Simulation summary

DFT-LDA run on ordered Na0.5Li0.5MnCl3 (#146) (remark: doubtful: it includes the strain energy of another functional's geometry) finished: mixing energy relative to NaMnCl3 and LiMnCl3 in the R-3 structure = 4.604 meV/atom